Relaxed structures from a DFT study of atomic O adsorbed on Al-terminated D023-ZrAl3(110)

They can include metastable forms and reference structures, such as a clean host or a free molecule. Learned potentials proposed many of the starting structures, and made any amorphous part.

A slab (Al66OZr18), relaxed in rev-vdW-DF2 with the first 48 atoms held:
85
Lattice="12.1265 0 0 -0.2084 12.1247 0 0 0 22.5" pbc="T T F"
Al 6.063 0 6
Al 0.993 1.01 6
Al 8.05 2.021 6
Al 2.979 3.031 6
Al 10.036 4.042 6
Al 4.966 5.052 6
Al -0.104 6.062 6
Al 6.952 7.073 6
Al 1.882 8.083 6
Al 8.938 9.094 6
Al 3.869 10.104 6
Al 10.925 11.114 6
Al 3.529 0.505 7.417
Zr 10.662 1.439 7.417
Zr 5.437 2.602 7.417
Al 0.444 3.537 7.417
Al 7.502 4.546 7.417
Zr 2.508 5.481 7.417
Zr 9.41 6.644 7.417
Al 4.416 7.579 7.417
Al 11.474 8.588 7.417
Zr 6.481 9.523 7.417
Zr 1.256 10.685 7.417
Al 8.389 11.62 7.417
Al 6.063 0 8.834
Al 0.993 1.01 8.834
Al 8.05 2.021 8.834
Al 2.979 3.031 8.834
Al 10.036 4.042 8.834
Al 4.966 5.052 8.834
Al -0.104 6.062 8.834
Al 6.952 7.073 8.834
Al 1.882 8.083 8.834
Al 8.938 9.094 8.834
Al 3.869 10.104 8.834
Al 10.925 11.114 8.834
Zr 3.451 0.581 10.25
Al 10.584 1.516 10.25
Al 5.515 2.525 10.25
Zr 0.522 3.46 10.25
Zr 7.423 4.623 10.25
Al 2.43 5.558 10.25
Al 9.488 6.567 10.25
Zr 4.495 7.502 10.25
Zr 11.396 8.665 10.25
Al 6.403 9.599 10.25
Al 1.334 10.608 10.25
Zr 8.467 11.543 10.25
Al 6.065 0.001 11.587
Al 8.049 2.02 11.587
Al 10.038 4.039 11.593
Al 12.015 6.057 11.589
Al 1.888 8.091 11.589
Al 3.872 10.102 11.593
Al 1.007 1.027 11.721
Al 2.958 3.031 11.727
Al 4.965 5.074 11.727
Al 6.936 7.059 11.721
Al 8.956 9.107 11.718
Al 10.911 11.097 11.718
Zr 10.644 1.429 13.041
Zr 5.437 2.602 13.047
Zr 9.418 6.634 13.05
Zr 6.491 9.541 13.041
Zr 1.265 10.677 13.049
Zr 2.45 5.538 13.13
Al 3.456 0.585 13.403
Al 0.477 3.458 13.402
Al 7.42 4.617 13.403
Al 4.495 7.547 13.402
Al 11.392 8.669 13.359
Al 8.454 11.556 13.421
Al 6.068 0.014 14.24
Al 8.035 2.016 14.24
Al 9.993 3.985 14.245
Al 3.924 10.148 14.245
Al 11.883 5.978 14.29
Al 1.965 8.224 14.29
Al 0.993 1.016 14.538
Al 2.955 3.028 14.541
Al 4.969 5.076 14.541
Al 6.946 7.073 14.538
Al 8.956 9.106 14.555
Al 10.913 11.097 14.555
O 1.344 6.626 14.818

A slab (Al66OZr18), relaxed in rev-vdW-DF2 with the first 48 atoms held:
85
Lattice="12.1265 0 0 -0.2084 12.1247 0 0 0 22.5" pbc="T T F"
Al 6.063 0 6
Al 0.993 1.01 6
Al 8.05 2.021 6
Al 2.979 3.031 6
Al 10.036 4.042 6
Al 4.966 5.052 6
Al -0.104 6.062 6
Al 6.952 7.073 6
Al 1.882 8.083 6
Al 8.938 9.094 6
Al 3.869 10.104 6
Al 10.925 11.114 6
Al 3.529 0.505 7.417
Zr 10.662 1.439 7.417
Zr 5.437 2.602 7.417
Al 0.444 3.537 7.417
Al 7.502 4.546 7.417
Zr 2.508 5.481 7.417
Zr 9.41 6.644 7.417
Al 4.416 7.579 7.417
Al 11.474 8.588 7.417
Zr 6.481 9.523 7.417
Zr 1.256 10.685 7.417
Al 8.389 11.62 7.417
Al 6.063 0 8.834
Al 0.993 1.01 8.834
Al 8.05 2.021 8.834
Al 2.979 3.031 8.834
Al 10.036 4.042 8.834
Al 4.966 5.052 8.834
Al -0.104 6.062 8.834
Al 6.952 7.073 8.834
Al 1.882 8.083 8.834
Al 8.938 9.094 8.834
Al 3.869 10.104 8.834
Al 10.925 11.114 8.834
Zr 3.451 0.581 10.25
Al 10.584 1.516 10.25
Al 5.515 2.525 10.25
Zr 0.522 3.46 10.25
Zr 7.423 4.623 10.25
Al 2.43 5.558 10.25
Al 9.488 6.567 10.25
Zr 4.495 7.502 10.25
Zr 11.396 8.665 10.25
Al 6.403 9.599 10.25
Al 1.334 10.608 10.25
Zr 8.467 11.543 10.25
Al 6.063 0 11.587
Al 8.07 2.017 11.597
Al 10.04 4.021 11.597
Al -0.104 6.062 11.587
Al 1.878 8.104 11.597
Al 3.847 10.108 11.597
Al 1.01 1.029 11.713
Al 2.968 3.02 11.735
Al 4.976 5.062 11.713
Al 6.942 7.063 11.713
Al 8.949 9.105 11.735
Al 10.906 11.097 11.713
Zr 5.474 2.593 13.045
Zr 2.499 5.519 13.046
Zr 9.419 6.606 13.045
Zr 6.443 9.531 13.046
Zr 10.705 1.397 13.12
Zr 1.214 10.726 13.116
Al 3.526 0.559 13.333
Al 0.498 3.536 13.333
Al 11.42 8.59 13.334
Al 8.391 11.566 13.333
Al 7.454 4.593 13.412
Al 4.464 7.532 13.414
Al 6.063 0 14.264
Al 8.071 2.015 14.255
Al 10.042 4.021 14.255
Al -0.105 6.062 14.264
Al 1.875 8.105 14.256
Al 3.846 10.111 14.256
Al 1.206 1.231 14.544
Al 4.99 5.076 14.532
Al 6.929 7.048 14.532
Al 10.708 10.898 14.544
Al 3.057 3.111 14.565
Al 8.86 9.015 14.565
O 12.107 0.019 14.938

A slab (Al66OZr18), relaxed in rev-vdW-DF2 with the first 48 atoms held:
85
Lattice="12.1265 0 0 -0.2084 12.1247 0 0 0 22.5" pbc="T T F"
Al 6.063 0 6
Al 0.993 1.01 6
Al 8.05 2.021 6
Al 2.979 3.031 6
Al 10.036 4.042 6
Al 4.966 5.052 6
Al -0.104 6.062 6
Al 6.952 7.073 6
Al 1.882 8.083 6
Al 8.938 9.094 6
Al 3.869 10.104 6
Al 10.925 11.114 6
Al 3.529 0.505 7.417
Zr 10.662 1.439 7.417
Zr 5.437 2.602 7.417
Al 0.444 3.537 7.417
Al 7.502 4.546 7.417
Zr 2.508 5.481 7.417
Zr 9.41 6.644 7.417
Al 4.416 7.579 7.417
Al 11.474 8.588 7.417
Zr 6.481 9.523 7.417
Zr 1.256 10.685 7.417
Al 8.389 11.62 7.417
Al 6.063 0 8.834
Al 0.993 1.01 8.834
Al 8.05 2.021 8.834
Al 2.979 3.031 8.834
Al 10.036 4.042 8.834
Al 4.966 5.052 8.834
Al -0.104 6.062 8.834
Al 6.952 7.073 8.834
Al 1.882 8.083 8.834
Al 8.938 9.094 8.834
Al 3.869 10.104 8.834
Al 10.925 11.114 8.834
Zr 3.451 0.581 10.25
Al 10.584 1.516 10.25
Al 5.515 2.525 10.25
Zr 0.522 3.46 10.25
Zr 7.423 4.623 10.25
Al 2.43 5.558 10.25
Al 9.488 6.567 10.25
Zr 4.495 7.502 10.25
Zr 11.396 8.665 10.25
Al 6.403 9.599 10.25
Al 1.334 10.608 10.25
Zr 8.467 11.543 10.25
Al 6.073 0.011 11.576
Al 8.052 2.028 11.583
Al 10.039 4.04 11.587
Al -0.102 6.06 11.589
Al 1.874 8.082 11.582
Al 3.858 10.094 11.576
Al 1.017 1.013 11.737
Al 2.976 3.007 11.737
Al 4.973 5.067 11.719
Al 6.94 7.067 11.722
Al 8.943 9.107 11.722
Al 10.91 11.107 11.72
Zr 10.649 1.455 13.048
Zr 5.469 2.608 13.034
Zr 2.493 5.493 13.048
Zr 6.453 9.55 13.049
Zr 1.251 10.653 13.034
Zr 9.424 6.63 13.051
Al 0.438 3.543 13.271
Al 7.454 4.612 13.394
Al 4.481 7.525 13.422
Al 11.409 8.634 13.393
Al 8.445 11.557 13.422
Al 3.396 0.635 13.766
Al 6.047 0.031 14.234
Al 8.05 2.021 14.23
Al 1.883 8.082 14.23
Al 3.837 10.12 14.234
Al 10.008 4.042 14.258
Al -0.105 6.091 14.259
Al 5.032 5.082 14.546
Al 6.955 7.082 14.533
Al 8.93 9.092 14.533
Al 10.896 11.047 14.546
Al 0.803 0.959 14.577
Al 3.028 3.223 14.576
O 2.381 1.633 15.137

A slab (Al66OZr18), relaxed in rev-vdW-DF2 with the first 48 atoms held:
85
Lattice="12.1265 0 0 -0.2084 12.1247 0 0 0 22.5" pbc="T T F"
Al 6.063 0 6
Al 0.993 1.01 6
Al 8.05 2.021 6
Al 2.979 3.031 6
Al 10.036 4.042 6
Al 4.966 5.052 6
Al -0.104 6.062 6
Al 6.952 7.073 6
Al 1.882 8.083 6
Al 8.938 9.094 6
Al 3.869 10.104 6
Al 10.925 11.114 6
Al 3.529 0.505 7.417
Zr 10.662 1.439 7.417
Zr 5.437 2.602 7.417
Al 0.444 3.537 7.417
Al 7.502 4.546 7.417
Zr 2.508 5.481 7.417
Zr 9.41 6.644 7.417
Al 4.416 7.579 7.417
Al 11.474 8.588 7.417
Zr 6.481 9.523 7.417
Zr 1.256 10.685 7.417
Al 8.389 11.62 7.417
Al 6.063 0 8.834
Al 0.993 1.01 8.834
Al 8.05 2.021 8.834
Al 2.979 3.031 8.834
Al 10.036 4.042 8.834
Al 4.966 5.052 8.834
Al -0.104 6.062 8.834
Al 6.952 7.073 8.834
Al 1.882 8.083 8.834
Al 8.938 9.094 8.834
Al 3.869 10.104 8.834
Al 10.925 11.114 8.834
Zr 3.451 0.581 10.25
Al 10.584 1.516 10.25
Al 5.515 2.525 10.25
Zr 0.522 3.46 10.25
Zr 7.423 4.623 10.25
Al 2.43 5.558 10.25
Al 9.488 6.567 10.25
Zr 4.495 7.502 10.25
Zr 11.396 8.665 10.25
Al 6.403 9.599 10.25
Al 1.334 10.608 10.25
Zr 8.467 11.543 10.25
Al 6.064 0 11.586
Al 8.04 2.023 11.589
Al 10.034 4.052 11.589
Al -0.104 6.063 11.586
Al 1.885 8.073 11.589
Al 3.879 10.102 11.589
Al 1.002 1.02 11.725
Al 2.97 3.022 11.721
Al 4.982 5.068 11.737
Al 6.936 7.056 11.737
Al 8.948 9.103 11.721
Al 10.916 11.105 11.725
Zr 5.436 2.591 13.048
Zr 2.497 5.479 13.048
Zr 9.42 6.645 13.048
Zr 6.482 9.533 13.048
Zr 10.637 1.464 13.058
Zr 1.281 10.66 13.058
Al 7.493 4.555 13.289
Al 4.425 7.571 13.287
Al 3.462 0.558 13.416
Al 0.499 3.47 13.416
Al 11.419 8.654 13.416
Al 8.457 11.566 13.416
Al 6.063 0 14.231
Al -0.104 6.062 14.231
Al 8.027 2.007 14.263
Al 10.049 4.064 14.263
Al 1.869 8.06 14.263
Al 3.891 10.117 14.264
Al 0.988 1.005 14.533
Al 2.945 2.996 14.547
Al 8.972 9.128 14.547
Al 10.93 11.119 14.533
Al 4.91 4.996 14.628
Al 7.007 7.129 14.63
O 5.958 6.062 15.522
